According to ωB97M-V//r2SCAN+rVV10, WF6 on a-SiO2 with 2.1 Me3SiO and 2.1 OH per nm² (molecular adsorption, coverage 0.69 nm⁻²) (remark: not checked against measurements; distant slab atoms move, so it may depend on the cell's size; one small patch, and a learned potential made the glass; the surface is metastable, as it has a lower form) has a binding energy to the surface (negative if bound) of -0.64 eV.

At the HSE06-D3//r2SCAN+rVV10 level, CO/Si(100)-(2×1)-H (one H bonded to each dimer atom) (molecular adsorption, coverage 0.85 nm⁻²) (remark: not checked against measurements; at best metastable, as a reacted form is lower in r2SCAN+rVV10) shows a binding energy to the surface (negative if bound) of -0.20 eV.

At the r2SCAN+rVV10 level, Si2H6 adsorbed on hydroxylated α-Al2O3(0001), with 15.3 bridging OH per nm² (coverage 0.73 per nm², intact) (remark: not checked against measurements) shows a binding energy to the surface (negative if bound) of -0.39 eV.

At the optB88-vdW//rev-vdW-DF2 level, AlI3 adsorbed on the Cl-precovered (7.8 nm⁻²), Al/Ir-terminated IrAl(110) surface (supercell area of 1.02 nm²) (remark: the same calculation in rev-vdW-DF2 missed its lab check on clean surfaces; the layer rearranges into a higher form than its reference, and a lower one may exist) shows a ΔE_ads (negative for stable adsorption) of -0.86 eV.